formula & space group & system & method & remark & substitution energy [eV] \\
\hline
In4Au3SnBi & P3m1 & Zn substituting for In (site 4 of 4), 1 in 16 & r²SCAN+SOC & doubtful: it includes the strain energy of another functional's geometry & 0.29 \\
α-Ti3C2Si & - & Na_Si defect, 1/8 substitution & r2SCAN & - & 2.83 \\
Pt3Si & C2/m & In_Si defect, 1/8 substitution & r²SCAN+rVV10 & - & 1.06 \\
anatase TiO2 & I41/amd & Rh substituting for Ti, 1 in 10 & HSE06 & doubtful: it includes the strain energy of another functional's geometry & 8.50 \\
Pt5SnSb & P4/mmm & In substituting for Sb, 1 in 4 & PBEsol & - & -0.15 \\
Ta2Se & P4/nmm & Au_Ta defect (14-fold site), 1/16 substitution & r²SCAN+D3(BJ) & - & 1.28 \\
modified-fluorite ruthenium dioxide & - & Pt_Ru defect, 1/8 substitution & AM05 & doubtful: it includes the strain energy of another functional's geometry & 1.46 \\
UCuSb & P63/mmc & Ta substituting for U, 1 in 12 & PET-OMat-S (machine-learned potential) & - & 1.04 \\
Pt3Al & Pm-3m & Ga substituting for Pt, 1 in 24 & SevenNet-0 (machine-learned potential) & - & -0.73 \\
delafossite YCuO2 & R-3m & Co_Cu defect, 1/7 substitution & r2SCAN & - & 0.29 \\
L21 MnCo2Al & - & Sc_Co defect, 1/16 substitution & SevenNet-0 (machine-learned potential) & - & 0.97 \\
HfNiP & Pnma & V substituting for Hf, 1 in 8 & MACE-MPA-0 (machine-learned potential) & - & 1.17 \\
η2-CuAl & - & substitutional bismuth on the aluminum site (next to 5 Al and 6 Cu), 1/15 substitution & PET-MAD-S 1.6 (machine-learned potential) & - & 1.88 \\
L12 NbRu3 & Pm-3m & Pb_Ru defect, 1/24 substitution & SevenNet-0 (machine-learned potential) & - & 1.82 \\
TiCuAl & I4mm & Zn_Cu defect, 1/9 substitution & SevenNet-l3i5 (machine-learned potential) & - & 0.17 \\
m-lanthanum niobate & - & Ir_Nb defect, 1/4 substitution & MACE-MPA-0 (machine-learned potential) & - & 8.33 \\
Ga8As5Sb3 & Pmm2 & Ge_As defect (site 1 of 4), 1/10 substitution & PBEsol & - & 0.81 \\
NbSe2 (niobium diselenide) & P63/mmc & Br_Se defect (site 2 of 2), 1/32 substitution & PET-OMat-S (machine-learned potential) & doubtful: it includes the strain energy of another functional's geometry & -0.38 \\
Cu2NiZnTe4 & I-42m & P substituting for Te, 1 in 16 & LDA & doubtful: it includes the strain energy of another functional's geometry & 0.50 \\
MnAl6 & Cmcm & As_Mn defect, 1/4 substitution & PET-OMat-S (machine-learned potential) & - & 2.19 \\
Ba2RuInO6 & Fm-3m & N_O defect, 1/18 substitution & r²SCAN+D3(BJ) & not the ground state; doubtful: it includes the strain energy of another functional's geometry & 4.12 \\
Fr3HCl2 & P-3m1 & Rb_Fr defect (next to 3 Cl and 3 H), 1/12 substitution & r2SCAN & - & -0.03 \\
Hf2ZrNi & P4/mmm & Au substituting for Ni, 1 in 8 & HSE06 & - & -0.11 \\
cubic spinel CuRh2O4 & - & Se_O defect, 1/16 substitution & PBEsol & doubtful & 1.77 \\
TiCo6P4 & P-6m2 & Cl_P defect (6-fold site), 1/12 substitution & r2SCAN & - & 2.90 \\
Pt4S3Se3Te2 & P1 & Bi_Te defect (site 1 of 2), 1/4 substitution & vdW-DF & doubtful: it includes the strain energy of another functional's geometry & 0.29 \\
kesterite Cu2ZnGeS4 & I-4 & Pb substituting for Zn, 1 in 5 & r2SCAN & - & 1.96 \\
Nb2CN & P63/mmc & P_C defect, 1/8 substitution & HSE06 & doubtful: it includes the strain energy of another functional's geometry & 0.22 \\
RbK3Cu2As2 & Pm & Ag substituting for Cu, 1 in 8 & PET-OMat-S (machine-learned potential) & - & -0.17 \\
TiCoSi & P-62m & Pt_Si defect (next to 3 Co and 6 Ti), 1/9 substitution & PET-OMat-S (machine-learned potential) & - & 1.25 \\
anticotunnite magnesium silicide & - & Al_Si defect, 1/16 substitution & vdW-DF2 & doubtful: it includes the strain energy of another functional's geometry & 0.50 \\
HfZr3C4 & R-3m & P substituting for C (next to 6 Zr), 1 in 16 & MACE-MPA-0 (machine-learned potential) & - & 0.21 \\